First-principles data

Formula; Case; Theory; Remark; Result
H at the Σ3 (112)[1-10] symmetric tilt grain boundary in fcc Al; interstitial, 5.12 solute atoms per nm²; LAK + Landauer transport; "the same calculation in r2SCAN missed its lab check on pure metals' clean boundaries; the solute changed the boundary's structure; may not be converged"; "specific resistance added to the clean boundary's 0.104 fΩ m²; specific resistance 0.454 fΩ m²; mean electron reflection probability 38.6 %; Landauer conductance per area 0.8504 ×10¹⁵ S/m²"
C segregated to the Σ75 (3 -4 0)/(2 -11 10) asymmetric grain boundary (52.2°) in fcc Ir; lowest arrangement found, 1.8 solute atoms per nm²; PBEsol + SOC + Landauer transport; the same calculation in r2SCAN missed its lab check on pure metals' clean boundaries; "specific resistance added to the clean boundary's 0.022 fΩ m²; specific resistance 0.634 fΩ m²; mean electron reflection probability (incident from the (3 -4 0) grain) 55.4 %; mean electron reflection probability (incident from the (2 -11 10) grain) 54.8 %; Landauer conductance per area 0.8691 ×10¹⁵ S/m²"
Si at the Σ9 (114)[1-10] symmetric tilt grain boundary in fcc Cu; substituting for Cu, 0.92 solute atoms per nm²; LAK + Landauer transport; "the same calculation in r2SCAN missed its lab check on pure metals' clean boundaries; a lower structure may exist; may not be converged"; "specific resistance added to the clean boundary's 0.045 fΩ m²; specific resistance 0.167 fΩ m²; mean electron reflection probability 15.9 %; Landauer conductance per area 0.9500 ×10¹⁵ S/m²"
Al substituting for Cu at the Σ5 (310)[001] symmetric tilt grain boundary in θ-CuAl2; 2.2 solute atoms per nm²; r²SCAN + Landauer transport; "this method missed its lab check on pure metals' clean boundaries; may include another fault beside the boundary; the solute hardly binds there; the solute's site lies off the boundary plane; may not be converged"; "specific resistance added to the clean boundary's 0.088 fΩ m²; specific resistance 0.590 fΩ m²; mean electron reflection probability 35.3 %; Landauer conductance per area 0.5983 ×10¹⁵ S/m²"
Ru at the coherent Σ3 (112)[1-10] twin STGB of W (bcc); substituting for W, 8.13 solute atoms per nm²; PBEsol + SOC + Landauer transport; "the same calculation in r2SCAN missed its lab check on pure metals' clean boundaries; the solute changed the boundary's structure; the functionals differ widely on the added resistance; may not be converged"; "specific resistance added to the clean boundary's 0.16 fΩ m²; specific resistance 1.35 fΩ m²; mean electron reflection probability 51.3 %; Landauer conductance per area 0.3804 ×10¹⁵ S/m²"
Mo-substituted Σ5 (210)[001] STGB (Al site) of CsCl-type RuAl; 2.51 solute atoms per nm²; LAK + Landauer transport; "the same calculation in r2SCAN missed its lab check on pure metals' clean boundaries; the solute hardly binds there; the solute's site lies off the boundary plane; may not be converged"; "specific resistance added to the clean boundary's 0.53 fΩ m²; specific resistance 2.48 fΩ m²; mean electron reflection probability 76.8 %; Landauer conductance per area 0.3093 ×10¹⁵ S/m²"
bcc Mo Σ9 (221)[1-10] symmetrical tilt grain boundary containing Sn; substituting for Mo, 1.12 solute atoms per nm²; LAK + Landauer transport; "the same calculation in r2SCAN missed its lab check on pure metals' clean boundaries; may not be converged"; "specific resistance added to the clean boundary's -0.024 fΩ m²; specific resistance 0.921 fΩ m²; mean electron reflection probability 51.5 %; Landauer conductance per area 0.5589 ×10¹⁵ S/m²"